Calculated properties

[r2SCAN+rVV10] CF2 adsorbate on Si(110) with a complete Si–H termination layer, non-dissociative adsorption, θ = 0.80 nm⁻² (remark: at best metastable, as a reacted form is lower in r2SCAN+rVV10; a bond of the surface opens): shortest bond length between an C atom of the adsorbate and an Si atom of the surface = 1.78 Å, largest change in C–F bond distance upon adsorption = 0.020 Å
[rev-vdW-DF2] elementary step Mo(NH2)* → Mo(NH)* + H* on β-Mo2N(001) (Mo/N termination) (remark: this method puts whole depositions too far uphill; the program warned about an electronic state): reaction energy relative to isolated adsorbed species, without coadsorbate interactions = 0.09 eV